First-principles data

At the optB86b-vdW on r2SCAN geometries level, Hf migration by the vacancy mechanism in NbAl3 (space group I4/mmm) (on Al's site, paired with a vacancy of Al, rich limits set by the pure elements or spontaneous vacancies, ignoring other compounds) (remark: the same calculation in r2SCAN missed its lab check; an upper bound; diffusion in real samples may be far faster) shows an E_a for diffusion, equilibrium c_v, Nb-rich of 2.63 eV and an E_a for diffusion, equilibrium c_v, Al-rich of 3.19 eV.